DFT results

Crystal & Symmetry & System & Functional & Remark & Result \\
\hline
RbGaPH & No. 156 & (11$\bar{2}$0) surface, 3.9 Å film & LDA & - & ionization potential 3.34 eV \\
La5Ru2 & P-1 & Ir substituting for Ru, 1 in 8 & GGA-PBEsol & - & ΔE$_{sub}$ -0.98 eV \\
Cd$_{2}$ZnSe$_{3}$ & - & film with its surfaces parallel to the (110) planes, about 8 Å thick ({21-30} on the underlying hexagonal axes), with Te for the outermost Se & GGA-PBEsol & - & avg. NN distance r$_{NN}$ 2.502 angstrom; height difference Δz between the highest and lowest atoms 8.022 angstrom; nearest-neighbour distance from a substitution site to the rest of the slab 2.612 angstrom \\
Pt$_{7}$Cu & No. 225 & point defect Pb$_{Pt}$ (next to 2 Cu and 10 Pt), 14.3% Pb & HSE06 & - & DOS within ~0.4 eV of E$_{F}$ 0.550 states/eV per atom \\
ordered Mg$_{0.4}$Cd$_{0.6}$S & No. 166 & (11$\bar{2}$0) surface, 7.5 Å film & GGA-PBEsol & - & ionization potential 5.18 eV \\
Ag$_{3}$Al$_{5}$ & No. 10 & neutral point defect Ag$_{Al}$ (next to 3 Ag and 9 Al), 32-atom cell & MS-PBEl & - & DOS within ~0.4 eV of E$_{F}$ 0.309 states/eV per atom \\
Y$_{8}$Zn$_{2}$In & No. 12 & (010) surface, 7.7 Å film & GGA-PBEsol & - & DOS within ~0.2 eV of E$_{F}$ 1.318 states/eV per atom \\
La$_{2}$YIn$_{3}$Te$_{6}$ & No. 12 & - & BEEF-vdW & doubtful: it includes the strain energy of another functional's geometry & formation energy -1.07 eV per atom \\
Hf2Zr2Ti3N7 & R3m & - & r2SCAN+rVV10 & - & DOS within ~0.4 eV of E$_{F}$ 0.357 states/eV per atom \\
Zr$_{4}$FeGa & No. 124 & neutral point defect Ga$_{i}$, 24-atom cell & HISS & - & DOS within ~0.4 eV of E$_{F}$ 0.703 states/eV per atom \\
LaCuO$_{3}$ & No. 40 & (010) surface, 12.7 Å film & GGA-PBEsol & - & surface energy γ 0.99 J m⁻² \\
PdAu$_{3}$In & No. 63 & (010) surface, 10.7 Å film & GGA-PBEsol & - & vacuum work function 5.00 eV \\
CaB$_{2}$NbO$_{6}$ & No. 148 & - & rev-vdW-DF2 & - & DOS within ~0.4 eV of E$_{F}$ 0.686 states/eV per atom \\
RhCoPt$_{2}$ & No. 166 & (11$\bar{2}$0) surface, 6.7 Å film & GGA-PBEsol & - & vacuum work function 4.93 eV \\
Hf$_{4}$ZrSe$_{8}$Te$_{2}$ & No. 8 & free-standing 2D crystal, 2 layers & r2SCAN+D3(BJ)-ATM & - & electron affinity 5.01 eV \\
Cs$_{4}$Au$_{3}$Ag & No. 25 & point defect Pd$_{Ag}$, 1 in 4 & optPBE-vdW & doubtful: it includes the strain energy of another functional's geometry & ΔE$_{sub}$ 0.49 eV \\
CaAg$_{2}$Se$_{2}$ & No. 164 & (11$\bar{2}$0) surface, 4.3 Å film & HSE06 & - & electron affinity 3.24 eV \\
FePt$_{4}$Ni$_{4}$ & No. 139 & (100) surface, 7.8 Å film & GGA-PBEsol & - & surface energy γ 2.59 J m⁻² \\
LiYPo$_{2}$ & No. 166 & (11$\bar{2}$0) surface, 13.1 Å film & GGA-PBEsol & - & surface energy γ 0.57 J m⁻² \\
Zr3Ni8Al & Cm & neutral Zr vacancy (next to 3 Al, 12 Ni and 1 Zr), 36-atom cell & r²SCAN & - & mean outward NN displacement Δr around the defect -0.126 angstrom; largest displacement of a host atom 0.702 angstrom \\
CaCoAsO$_{4}$F & No. 15 & neutral point defect V$_{Ca}$, 32-atom cell & GGA-PBEsol & - & M$_{tot}$ per cell 14 μB; largest local spin magnetic moment μ$_{spin}$ 2.776 μB \\
Au$_{3}$Ag$_{8}$ & No. 12 & (100) surface, 8.7 Å film & HISS & - & calculated energy band gap 0.00 eV \\
Sr$_{2}$TaNO$_{3}$ & No. 63 & point defect P$_{N}$, 25% P & DD-r2SCANH & - & calculated largest spacing between adjacent energy levels near the Fermi level 1.888 eV; calculated energy gap between occupied and unoccupied states 1.888 eV \\
Hf$_{2}$RuZn & No. 123 & (110) surface, 11.4 Å film & HSE06 & - & calculated energy band gap 0.00 eV \\